At the r2SCAN+U level, CuCo2O3 (space group P63mc, hexagonal) shows a mass per unit volume of 6.02 g/cm^3 and a formation energy with respect to competing phases of 68 meV per atom.
According to r2SCAN+U, NaBaTi5OsO14 (space group R3m) has a μ₀M (noncollinearity allowed) of 0.00 T and a resultant moment per magnetic site with spin orientations relaxed of 0.00 μB.
At the r2SCAN+U level, ordered In0.5Ga0.5VO3 (space group Ibca, orthorhombic) shows a magnetization M of 0.00 μ_B/atom.
According to r²SCAN, AlTiN (space group P63/mmc, hexagonal) has a mass per unit volume of 4.31 g/cm^3, a formation energy with respect to competing phases of 229 meV per atom, a cohesive energy per atom of 5.54 eV/atom and a density of states at the Fermi level of 0.52 per eV per atom.
At the r²SCAN level, SrGaO (space group R-3m, rhombohedral) shows a mass per unit volume of 5.00 g/cm^3, a formation energy with respect to competing phases of 73 meV per atom, a cohesive energy per atom of 4.42 eV/atom and a density of states at the Fermi level of 0.09 per eV per atom.
At the r²SCAN level, TiSnSi (space group P21/m, monoclinic) shows a mass per unit volume of 5.62 g/cm^3, a formation energy with respect to competing phases of 80 meV per atom, a cohesive energy per atom of 4.66 eV/atom and a density of states at the Fermi level of 0.38 per eV per atom.
According to G0W0 with the Bethe-Salpeter equation (from r2SCAN), Mg2AlNbO6 (space group R3) (remark: estimated for the indirect exciton, with the direct one at 4.97 eV) has a calculated optical gap E_opt from G_0W_0 plus the Bethe-Salpeter equation of 4.76 eV.
According to r²SCAN, MnCo8Ir3B4 (space group Pm) has a maximum local moment m_max of 3.28 μB, a magnetisation μ0M of 1.16 T, an abs((N_↑ − N_↓)/(N_↑ + N_↓)) at EF of 49 % and an energy advantage of parallel spin alignment over the best alternative arrangement of 26 meV per magnetic atom.
According to PET-OMAD, anharmonic (SCPH), static frequency at 300 K, on a structure that the potential relaxed and DFT didn't, BaInReO6 (space group P-6c2, hexagonal) (temperature: 300) has a static frequency of the lowest Γ-point optical phonon at 300 K from SCPH with a machine-learned potential of 41 cm^-1.
According to vdW-DF-cx, GaSe (space group P21/c, monoclinic) has a magnetization M of 0.00 μ_B/atom.
At the r2SCAN+U level, Mg6Mo2O9 (space group P-31m, trigonal) shows a modulus of elasticity in shear of 116 GPa and an elastic modulus (E) of 279 GPa.
At the r2SCAN+U level, InVO3 (space group P63mc, hexagonal) shows a mass per unit volume of 5.97 g/cm^3 and a formation energy with respect to competing phases of 90 meV per atom.